1. Tl4BaTe3 (I4/mcm, #140): HSE06 calculated least direct gap 0.97 eV, calculated band gap with spin-orbit coupling 0.47 eV
2. SrRh2O4 (P2/c, #13): HSE06 calculated least direct gap 3.32 eV